DFT results

a-Si3N4 with 4.3 NH2/nm² and 4.3 NH/nm², etch step (*N)3Si(NH2) + HF(g) + NH3(g) → (*N)3SiF + NH3(g) + NH3(g) (HF replacing NH2, with NH3 as the proton's relay), Si site with initial Si-N bond lengths of 1.73, 1.73, 1.79 and 1.79 Å, cleavage of the 1.73 Å bond, 1.16 nm² surface cell by RPBE//r²SCAN+rVV10 (remark: not checked against measurements; its edge-sharing tetrahedra may be unusually reactive; one patch of a glass that a learned potential made; one site of one small amorphous model; the surface is metastable, as it has a lower form) -> reaction energy ΔEr (free reactants → free products) -1.15 eV, ΔE_rxn from isolated reactants to adsorbed products (before desorption) -1.21 eV, energy cost of releasing both volatile products from the surface into the gas phase 0.06 eV
the reaction SiICH3* → CH3* + SiI* on Si-terminated HfSi(210) (axes b < c < a) by RPBE//rev-vdW-DF2 (remark: not checked against measurements) -> ΔE_rxn (species adsorbed separately) 0.98 eV
decomposition Al(CH3)Cl* → AlCl* + CH3* on θ-CuAl2(101) with Al/Cu termination by RPBE//rev-vdW-DF2 (remark: this method puts whole depositions too far uphill) -> ΔE_rxn (species adsorbed separately) 0.00 eV
amorphous As2Se3 network, reaction As-As + HF → As-F + H-As of one molecule with one As-As bond, at one 2.57 Å bond picked for a low product, with the attacked As bonded to 2 Se and 1 As, and the leaving As to 2 Se and 1 As at angles of 97° and 98° to the bond by r²SCAN on r²SCAN+rVV10 geometries (remark: the same calculation in r2SCAN+rVV10 missed its lab check on reaction energies; a learned potential made the glass) -> ΔrE relative to the infinitely separated molecule and glass, negative if exoergic 0.08 eV
the reaction N2H4* → NH2NH* + H* on Rh(211) precovered with 1.7 (EtCp) per nm², 1.78 nm² cell by rev-vdW-DF2 (remark: not checked against measurements) -> ΔE_rxn (species adsorbed separately) -0.38 eV
dissociation step *CH2CH → *CH2 + *CH on the (110) facet of RuAl terminated by both Al and Ru by r²SCAN+rVV10//rev-vdW-DF2 (remark: not checked against measurements; the slab's lower magnetic state isn't used) -> ΔE_rxn (species adsorbed separately) -0.37 eV
reaction Hf(CH3)(NH3)Cp2* → Hf(CH3)Cp2* + NH3* on Hf/N-terminated HfN(100) by optB88-vdW//rev-vdW-DF2 (remark: this method puts whole depositions too far uphill) -> ΔE_rxn (species adsorbed separately) -1.28 eV
reaction Si2H6* → SiH3SiH2* + H* on Si-terminated PtSi(011) (axes b < a < c) precovered with 3.8 CH2CHCH2 per nm², slab cell with a surface area of 1.58 nm² by rev-vdW-DF2 (remark: not checked against measurements) -> ΔE_rxn (species adsorbed separately) -0.57 eV
process Mo(NH)I2(a) → Mo(HI)NI(a) on a β-Mo2N(001) slab terminated by Mo/N by rev-vdW-DF2 (remark: this method puts whole depositions too far uphill; the program warned about an electronic state) -> ΔE_rxn (species adsorbed separately) 2.40 eV
otherwise H-covered 4H-SiC(11-20), reaction C2H2(g) → C2H2* (addition to dangling bonds; one C atom bonds to each site) at two top atoms that face each other across a trough (bare Si and bare C), 1.07 nm² cell by RPBE//r²SCAN+rVV10 (remark: not checked against measurements) -> ΔE_rxn from the separated reactants to the product -3.88 eV
reaction HI* → H* + I* on Ru(0001) precovered with 2.9 tmm per nm², 1.02 nm² cell, tmm: trimethylenemethane by RPBE//rev-vdW-DF2 (remark: not checked against measurements) -> ΔE_rxn (species adsorbed separately) -1.17 eV
reaction CH3OH* → CH3O* + H* on Al-terminated D023-ZrAl3(110) by optB88-vdW//rev-vdW-DF2 (remark: not checked against measurements) -> ΔE_rxn (species adsorbed separately) -1.38 eV
amorphous Si2N2O network, reaction Si-N + H2S → Si-SH + H-N of one molecule with one Si-N bond, lowest-lying among such bonds considered by r²SCAN+rVV10 (remark: this method missed its lab check on reaction energies; a learned potential made the glass) -> ΔrE relative to the infinitely separated molecule and glass, negative if exoergic -0.77 eV
amorphous Ga2O3 network, reaction Ga-O + HCl → Ga-Cl + H-O of one molecule with one Ga-O bond, single typical site: bond length 1.84 Å, Ga under attack with 4 O neighbors, departing O with 3 Ga neighbors and angles to the bond of 114° and 114° by rev-vdW-DF2 on r²SCAN+rVV10 geometries (remark: the same calculation in r2SCAN+rVV10 missed its lab check on reaction energies; a learned potential made the glass; other bonds change too; the search is unsure in glasses with a metal; the molecule falls apart with no barrier; the attacked bond doesn't fully break) -> ΔrE relative to the infinitely separated molecule and glass, negative if exoergic 0.95 eV
dissociation of adsorbed SiH2I2 into adsorbed SiH2I and I on the Si/Ti-terminated Ti5Si3(0001) surface by optB88-vdW//rev-vdW-DF2 (remark: not checked against measurements; the program warned about an electronic state; an adsorbate has partly split) -> ΔE_rxn (species adsorbed separately) -1.68 eV
clean GaN(10-10) surface, reaction Si2H6(g) → SiH3* + SiH3* (dissociative adsorption; SiH3 goes to the Ga atom and SiH3 to the N atom) at two bonded surface atoms (bare Ga and bare N), in-plane supercell area 1.32 nm² by RPBE//r²SCAN+rVV10 (remark: not checked against measurements) -> ΔE_rxn from the separated reactants to the product -1.67 eV